formula, space group, method, result
Ca2MnTiO6, P21/c, DFT (PBE), formation energy from the elements -2.73 eV/atom
Y7Mg3H8, #123, DFT (r2SCAN), largest atomic magnetic moment 0.09 μB; saturation magnetisation μ_0M_s 0.02 T; absolute spin polarisation at the Fermi level 7 %; energetic preference for ferromagnetism over the lowest-lying alternative ordering 6 meV per magnetic atom
ZnIn3AsSe4, #1, DFT (r2SCAN), density 5.28 g/cm^3; energy relative to competing phases 4 meV per atom; atomization energy per atom 3.08 eV/atom
Rb3Au3Sn2, #166, DFT (r2SCAN), formation energy from the elements -0.34 eV/atom
MnTiO3-II, -, r2SCAN+U, energy relative to competing phases 37 meV per atom
LiFe2VO6, R3, r2SCAN+U, density 4.42 g/cm^3; energy relative to competing phases 59 meV per atom
BrClO4, #4, HSE06+D3, V/N 18.0 Å³ per atom
W2MoReB4, #25, DFT (r2SCAN), density 14.03 g/cm^3; energy relative to competing phases 74 meV per atom; atomization energy per atom 7.07 eV/atom; N(EF) 0.39 per eV per atom